Simulation summary

| crystal | symmetry | system | method | remark | result |
|---|---|---|---|---|---|
| WSi<sub>2</sub> | I4/mmm, no. 139 | cleavage along the (001) plane, crystal structure: C11b | r2SCAN | this method missed its lab check; leaves out plastic flow and lattice trapping | mode I critical stress intensity factor from the Griffith criterion, minimized over crack-front directions 1.70 MPa m^0.5; mode I critical stress intensity factor from the Griffith criterion, maximized over crack-front directions 1.71 MPa m^0.5 |
| Al<sub>3</sub>Pd<sub>2</sub>La | P6/mmm, no. 191 | at the r2SCAN equilibrium geometry | PBEsol | - | ballistic conductance per unit area across the (0001) plane 0.480 ×10¹⁵ S/m²; ballistic conductance per unit area across the (10-10) plane 0.651 ×10¹⁵ S/m²; ballistic conductance per unit area across the (11-20) plane 0.664 ×10¹⁵ S/m²; ballistic conductance per unit area across the (10-11) plane 0.629 ×10¹⁵ S/m² |
| (111)-oriented SrTiO<sub>3</sub>/LaAlO<sub>3</sub> perovskite superlattice | - | 2 and 2 cation planes in turn, stress-free, space group P1, pseudocubic axes a ≤ b ≤ c, single domain at 0 K and fixed strain | PBEsol | the same calculation in r2SCAN+rVV10 missed its lab check; functionals give different space groups; the cell is polar, so this may be a frozen ferroelectric's response; omits the quantum motion that keeps real SrTiO3 non-polar | cross-plane relative permittivity ε<sub>r</sub> between applied fields of ±1 MV/cm 46.1; polarization induced by 1 MV/cm (normal to the layers, in the stiffer sense) 3.89 μC/cm²; energy density stored at 1 MV/cm (normal to the layers, in the stiffer sense) 1.92 J/cm³; polarization induced by 1 MV/cm (normal to the layers, in the softer sense) 4.09 μC/cm²; energy density stored at 1 MV/cm (normal to the layers, in the softer sense) 2.07 J/cm³ |
| gaseous Mo(CO)(NH3) | - | name: ammine(carbonyl)molybdenum | ωB97M-V//ωB97X-D3(BJ) | not checked against measurements; spin-contaminated | vertical electron affinity EA_v 0.52 eV; adiabatic electron affinity 0.56 eV; anion VDE 0.56 eV |